Calculated properties

Formula	System	Theory	Remark	Result
NH3(ad) → NH2(ad) + H(ad) on Mo(110) with toluene precoverage 1.1 nm⁻²	slab cell with a surface area of 1.75 nm²	harmonic transition-state theory on rev-vdW-DF2	this method missed its lab check on clean surfaces' barriers	200 °C forward rate constant, log10(k/s⁻¹) 6.7; 300 °C forward rate constant, log10(k/s⁻¹) 7.6; 400 °C forward rate constant, log10(k/s⁻¹) 8.3; common logarithm of the rate constant of the back reaction in s⁻¹ per site, at 300 °C and unit coverages -0.7
decomposition step of surface-bound cyclic C(CH2CH2)CHCHCHCH to cyclic C(CH2CH)CHCHCHCH plus adsorbed H on Ir(100)	-	optB88-vdW//rev-vdW-DF2	the same calculation in rev-vdW-DF2 missed its lab check	energy barrier for the surface reaction from the adsorbed initial state 0.22 eV
fluorinated anatase TiO2(101) with 5.2 terminal and 5.2 bridge-bonded F/nm², after 2:1 F-for-O substitution at 2.6 O/nm²	reaction O(surface) + 2 HF(g) → 2 F(surface) + H2O(g), 1.16 nm² slab cell	RPBE//r2SCAN+rVV10	not checked against measurements; a rebuilt layer, which a real surface needn't reach	avg. reaction energy, zero to current coverage -0.72 eV; ΔEr averaged over the coverage interval starting at 1.7 nm⁻² and ending at this coverage -0.74 eV
(100) surface of Si0.5Ge0.5 whose dimers each carry OH on silicon and H on germanium, on alternate sides of the row	etch step (*GeH)(*Si)2Si(OH) + HF(g) + H2O(g) → (*GeH)(*Si)SiF(OH) + *SiH + H2O(g) (HF breaking the Si-Si back bond, with H2O as the proton's relay), scission of the 2.35 Å bond at the Si center initially coordinated by one O (1.66 Å), two Si (2.35, 2.36 Å) and one Ge (2.47 Å), 1.22 nm² cell	transition-state theory on RPBE//r2SCAN+rVV10	r2SCAN+rVV10 missed its lab check on barriers; one random arrangement of the alloy; other bonds change too	log10 of the rate constant in s⁻¹ for reaction from the adsorbed state at 25 °C -15.1; log10 of the rate constant in s⁻¹ for reaction from the adsorbed state at 250 °C -2.9; log10 of the rate constant in s⁻¹ for reaction from the adsorbed state at 600 °C 3.6
amorphous InGaZnO4 of low density (5.53 g/cm³)	O atom (neighbours Ga at 1.90 Å (which has 4 O), Ga at 1.94 Å (5 O), Zn at 2.12 Å (5 O), In at 2.17 Å (6 O)), defect-free, quenched sample 5, 1 eV broadening, energy scale calibrated to ZnO's measured peak	r2SCAN with a full core hole	such values missed their lab check; a learned potential made the glass	O K-edge absorption onset at a cross section of 0.25 Mb 532.58 eV; center of gravity of the O K-edge absorption from 528 to 548 eV 538.93 eV; X-ray absorption peak energy Ep (O K edge, 1st of 2 peaks) 534.4 eV; energy of the 2nd of 2 maxima in the oxygen K-edge X-ray absorption spectrum 541.7 eV
Si	(Pt_Si + In_Si) complex, total spin moment of 0 μB in the +1 charge state and 1 μB in the 0 charge state	HISS	this method missed its lab check	(0/+) donor level above the valence band 0.49 eV; (0/+) donor level below the conduction band 0.93 eV
bare cobalt (0001) substrate	gain peak (mostly the symmetric C-H stretch of CH2 bonded to C and S) in the infrared difference spectrum (after less before, reacting groups only, field normal to the surface, 20 cm-1 line width) of the step EtSH → SEt* + H* (EtSH dissociates at a bond to H), 0.8 nm² per periodic cell	r2SCAN+rVV10	not checked against measurements; the product may have lower forms	increase in infrared intensity per cell (equivalent single line of the same height) 2.1 km/mol
fluorinated cubic bixbyite In2O3(111) with F density 10.1 nm⁻²	etch step *InF3 + *O + HF(g) + HF(g) → *InF3-F + *O-H + HF(g) (HF splitting its H-F bond over InF3 and O, with a second HF as the proton's relay), at a site with one In that starts bonded to O at 2.09, O at 2.17, O at 2.29, F at 2.11, F at 2.16 and F at 2.24 Å, 1.78 nm² cell	HSE06-D3(BJ)//r2SCAN+rVV10	not checked against measurements; a surface atom is also pulled from its site; the surface has many forms, and lower ones may exist	ΔE (separated reactants → separated products) -0.26 eV; energy change on forming the adsorbed products from the separated reactants -0.56 eV; desorption energy E_des of the volatile product 0.31 eV
Ru diffusion along the coincidence interface of Cu(111) with two sheets of graphene	commensurate 12:13 surface cells, θ = 16.1°, ε(graphene) = -1.5%, -1.5%	r2SCAN+rVV10	the same calculation in r2SCAN missed its lab check; an idealized interface	ΔE_seg (reference: most stable solute site in bulk Cu, negative = segregation favored) 0.15 eV
SiO2(101) (α-cristobalite, 4.9 single silanols/nm²)	band of the antisymmetric Ge-O stretch of OH bonded to Ge (one mode per cell) at the reacting site before the step Ge-O-H* + HfCl4 → Ge-O-HfCl3* + HCl (earlier: GeCl4 binds at O-H and loses Cl as HCl, then H2O replaces the grafted group's Cl with OH, releasing HCl (three times)), 1.6 nm² per periodic cell	DFT (PBEsol)	-	mean bond distance of the stretching bonds 1.750 Å
reaction Ni(tmeda)Cl* → Ni(tmeda)* + Cl* on Al-terminated Ni2Al3(10-11)	tmeda: tetramethylethylenediamine	optB88-vdW//rev-vdW-DF2	the same calculation in rev-vdW-DF2 missed its lab check	energy barrier for the surface reaction from the adsorbed initial state 0.21 eV
Ru substituting for Si at the (211) twin boundary in C11b WSi2	substituting for Si 0.7 Å from the boundary plane, one solute atom per 0.85 nm²	DFT (r2SCAN)	not checked against measurements	segregation energy E_seg (zero: solute substituting in bulk WSi2, negative: bound) -1.68 eV